Calculated properties

## tetragonal Zr3Ni2Ga (P4/mmm, tetragonal)
PET-OMat-S (machine-learned potential) results
bulk modulus K: 119 GPa

## monoclinic ZrTiAs2O (C2/m, monoclinic)
r2SCAN meta-GGA results
mean distance between the As site and its first-shell neighbors: 2.661 angstrom

## tetragonal BaY2ZnSe5 (I4/mcm, tetragonal)
r2SCAN meta-GGA results
directionally averaged hole effective mass (harmonic mean): 0.583 m0

## monoclinic VPtGe (P21/m, monoclinic), +4.5% biaxial strain in the (100) plane, other dimensions held
DFT (PBEsol) results
lowest Γ-point phonon frequency excluding acoustic modes (imaginary reported as negative): 72.14 cm-1

## tetragonal LaLuV2O8 (I-4m2, tetragonal)
LAK results
calculated band gap E_g: 3.4 eV

## tetragonal LiSr2AuO4 (P4/mmm, tetragonal)
PBEsol+U+D3(BJ) results
calculated band gap E_g: 1.2 eV

## hexagonal SrMg2Ag3 (P6/mmm, hexagonal)
DFT (PBEsol) results
bulk modulus K: 54 GPa

## Sc6GaN7 (R-3)
GW (G0W0@HSE06) results
calculated minimum direct energy gap: 2.710 eV

## trigonal W3Rh2Pt (P3m1, trigonal)
SevenNet-l3i5 (machine-learned potential) results
lowest Γ-point phonon frequency excluding acoustic modes (imaginary reported as negative): 37.54 cm-1

## orthorhombic BaHgSe2 (Amm2, orthorhombic), +2% uniaxial strain along [100]
r2SCAN+D3(BJ)+SOC results
E(ε) − E(0): 1.989 meV atom⁻¹
uniaxial stress (+ tensile, − compressive): 1.026 GPa

## orthorhombic TiNb2Al9 (Fmmm, orthorhombic)
r2SCAN meta-GGA results
a: 5.417 angstrom
lattice constant b: 8.584 angstrom
unit-cell parameter c: 16.24 angstrom
crystal density: 4.190 g cm⁻³
mean distance to the closest neighbouring atom: 2.699 angstrom
shortest Ti nearest-neighbour distance: 2.684 angstrom

## VPt (P4/mmm), +4.5% biaxial strain in the (100) plane
DFT-LDA results
lowest Γ-point phonon frequency excluding acoustic modes (imaginary reported as negative): 129.9 cm-1

## tetragonal SrCaSF2 (I4mm, tetragonal), 1 + 1 superlattice
r2SCAN meta-GGA results
volume: 18 A^3/atom

## tetragonal Li2TlPO4 (I-42m, tetragonal)
DFT (PBEsol) results
static ε_r: 13

## orthorhombic La2OTeS (Ima2, orthorhombic)
r2SCAN meta-GGA results
ΔH_f: -2.7 eV per atom

## hexagonal CaPtAs (P-6m2, hexagonal)
r2SCAN meta-GGA results
density of states N(E) averaged over approximately E_F ± 0.2 eV: 0.433 states/eV per atom
directionally averaged bare plasma frequency: 5.227 eV
Drude ħω_p (ab-plane component): 6.001 eV
Drude ħω_p (c-axis component): 3.153 eV
directionally averaged resistivity–mean free path product: 14.00 10⁻¹⁶ Ω m²
ρ_0λ within the basal plane: 11.50 10⁻¹⁶ Ω m²

## monoclinic Mg3PI3 (Pm, monoclinic)
r2SCAN meta-GGA results
remark: without LO-TO splitting
highest optical phonon frequency at Γ: 409 cm-1

## tetragonal MgFeO2 (I41/amd, tetragonal)
DFT (PBEsol) results
magnetic moment: 1.0 μB per atom

## hexagonal ZnO (P63mc, hexagonal)
DFT (PBEsol) results
calculated minimum direct energy gap: 0.617 eV
experiment: ZnO (wurtzite, P63mc): band gap = 3.4 eV (300 K)

## monoclinic Cd3PClI2 (Pm, monoclinic)
MACE-MPA-0 (machine-learned potential) results
remark: without LO-TO splitting
highest optical phonon frequency at Γ: 319 cm-1

## cubic BaCaGe2O6 (Fm-3m, cubic)
r2SCAN meta-GGA results
volume: 11 A^3/atom

## Zr3Pd4Bi4 (I-42m)
GW (G0W0@r2SCAN) results
calculated band gap E_g: 0.6 eV

## monoclinic Mg2Cd4TeSSe4 (C2/m, monoclinic), -1.5% biaxial strain in the (001) plane
SevenNet-l3i5 (machine-learned potential) results
lowest Γ-point phonon frequency excluding acoustic modes (imaginary reported as negative): 39.87 cm-1

## orthorhombic MgCdHgSe3 (Imm2, orthorhombic)
rMGGAC results
electron effective mass: 0.17 m0